- N_O defect in amorphous InGaZnO4 with a low mass density of 4.75 g cm⁻³, on a host O site, original nearest neighbours Ga (1.83 Å), Ga (1.85 Å) and Zn (1.90 Å): HSE06 (relaxed in HSE06) (remark: a learned potential made the glass; not checked against measurements, and a related check on crystals missed; one site in one model; includes a lasting rearrangement of the glass) U_eff 1.11 eV